Computed values

## AgBiVO5 (P-1)
DFT-HSE06 results
magnitude of the largest Ag magnetic moment within atomic spheres: 0.50 Bohr magnetons
magnitude of the largest O magnetic moment within atomic spheres: 0.11 Bohr magnetons

## KEuFeO3 (Cmcm)
DFT-HSE06 results
magnitude of the largest Eu magnetic moment within atomic spheres: 6.53 Bohr magnetons
magnitude of the largest Fe magnetic moment within atomic spheres: 3.60 Bohr magnetons
magnitude of the largest O magnetic moment within atomic spheres: 0.25 Bohr magnetons

## LiVMoO4Cl (P21/m)
DFT-HSE06 results
magnitude of the largest V magnetic moment within atomic spheres: 2.08 Bohr magnetons

## C2H7Cl2MnNO2 (C2/c)
DFT-HSE06 results
magnitude of the largest Mn magnetic moment within atomic spheres: 4.22 Bohr magnetons